Simulation summary

When La4Al3Ga (C2/m) is calculated with HSE06 hybrid DFT, the calculated energy band gap is 0.00 eV. When triclinic C30H36Br2N2O4 (P-1, No. 2) is calculated with TM, the calculated energy band gap is 1.96 eV. When tetragonal barium gold phosphide BaAuP (I-4m2, No. 119) (same cell size and shape as SrAuP) is calculated with HSE06 hybrid DFT, the calculated energy band gap is 0.00 eV. We ran r2SCAN-L on tetragonal V2Cr3 intermetallic (I4/mmm, No. 139) and found that its calculated energy band gap is 0.00 eV. We ran DFT (PBEsol) on orthorhombic Hf2Ti2In intermetallic (Pmmm, No. 47) (+2% equibiaxial strain in (001), other strain components zero) and found that its calculated energy band gap is 0.00 eV. In the lab, unstrained Zr3Ge (tP32 (Ti3P), P42/n) shows a band gap of 0 eV (a metal, no gap). When Zr3Ge (Pm-3n) (on the lattice of Nb3Ge) is calculated with HSE06 hybrid DFT, the calculated energy band gap is 0.00 eV. When NaBaCdBi (F-43m) is calculated with DFT (PBEsol), the calculated energy band gap is 0.33 eV. When hexagonal YCo2In intermetallic (P6_3/mmc, No. 194) is calculated with vdW-DF-cx, the calculated energy band gap is 0.00 eV. We ran HSE06 hybrid DFT on trigonal Al4As3Ga2Sb3 (P3m1, No. 156) and found that its calculated energy band gap is 0.94 eV. We ran HSE06 hybrid DFT on monoclinic HLaO2 (P2_1/m, No. 11) (same cell size and shape as TbHO2) and found that its calculated energy band gap is 5.55 eV. When ScBiIn2O6 (P-6m2) (on the lattice of YBiIn2O6) is calculated with HSE06 hybrid DFT, the calculated energy band gap is 2.17 eV. When monoclinic C12F8N4S2 (C2/m, No. 12) is calculated with r2SCAN+D3(BJ), the calculated energy band gap is 0.56 eV.